DFT results

CdPbTe2 (P3m1, #156), lattice fixed to that of CdHgTe2
functional: RPBE
theoretical band gap: 0.0 eV

Mo3SiC4 (P-43m, #215)
functional: DFT-LDA
remark: doubtful: it includes the strain energy of another functional's geometry
formation energy: 0.5 eV per atom

aluminium thiophosphate (AlPS4) (I222, #23)
functional: GGA-PBEsol
remark: doubtful: it includes the strain energy of another functional's geometry
formation energy: -0.6 eV per atom

In3GaAl2P6 (P3m1, #156), +3.38% shear, axes [11-20] and [0001]
functional: PBEsol+D3(BJ)
theoretical band gap: 0.8 eV

CsLaSn2S6 (P4/mmm, #123)
functional: GGA-PBEsol
density of states within about 0.2 eV of the Fermi level: 0.173 states/eV per atom

NbBGe2 (R3m, #160)
functional: GGA-PBE
remark: doubtful: it includes the strain energy of another functional's geometry
formation energy: 0.2 eV per atom

RuCoSi4 (R-3m, #166)
functional: SevenNet-l3i5 (machine-learned potential)
shear modulus (Hill average): 21.19 GPa
Young's modulus (Hill average): 60.85 GPa
elastic constant C11: 168.2 GPa
elastic constant C12: 138.7 GPa
elastic constant C13: 148.8 GPa
elastic constant C33: 253.6 GPa

face-centered cubic cobalt metal
functional: GGA-PBE
elastic Debye temperature: 510.7 K
observed: Debye temperature 410 K (cubic)